Calculated properties

crystal, space group, system, functional, remark, result
HfReSi, P-62m, r2SCAN structure, r2SCAN + SOC, -, "product ρλ of resistivity and mean free path (constant mean free path, along a) 68.0 ×10⁻¹⁶ Ω m²; product ρλ of resistivity and mean free path (constant mean free path, along c) 19.0 ×10⁻¹⁶ Ω m²; product ρλ of resistivity and mean free path (constant mean free path, from the conductivity's mean over directions) 36.5 ×10⁻¹⁶ Ω m²"
YNiSi₃ (yttrium nickel silicide), Cmmm, "r2SCAN structure, axes a < c < b", r2SCAN + SOC, -, "product ρλ of resistivity and mean free path (constant mean free path, along a) 15.0 ×10⁻¹⁶ Ω m²; product ρλ of resistivity and mean free path (constant mean free path, along b) 49.5 ×10⁻¹⁶ Ω m²; product ρλ of resistivity and mean free path (constant mean free path, along c) 16.2 ×10⁻¹⁶ Ω m²; product ρλ of resistivity and mean free path (constant mean free path, from the conductivity's mean over directions) 20.2 ×10⁻¹⁶ Ω m²"
δ-TaN, Fm-3m, -, r2SCAN + SOC, not checked against measurements; the lattice has imaginary phonons at 295 K in one or more functionals, product ρλ of resistivity and mean free path (constant mean free path) 4.92 ×10⁻¹⁶ Ω m²
NiGe2, Cmce, "r2SCAN structure, axes c < b < a", LAK, -, "product ρλ of resistivity and mean free path (constant mean free path, along a) 19.7 ×10⁻¹⁶ Ω m²; product ρλ of resistivity and mean free path (constant mean free path, along b) 10.9 ×10⁻¹⁶ Ω m²; product ρλ of resistivity and mean free path (constant mean free path, along c) 10.9 ×10⁻¹⁶ Ω m²; product ρλ of resistivity and mean free path (constant mean free path, from the conductivity's mean over directions) 12.8 ×10⁻¹⁶ Ω m²"